| Formula | Case | Method | Remark | Hill bulk modulus [GPa] | Hill shear modulus [GPa] |
|---|---|---|---|---|---|
| Al-doped polar orthorhombic HfO2 (Pca2₁) with Al on 12.5% of cation sites, compensating vacancies on 3.12% of O sites, and the dopants filling adjacent cation planes normal to b in turn | no applied stress or strain, modeled with a Hf28Al4O62 cell | DFT (PBEsol) | not checked against measurements | 193 | 97 |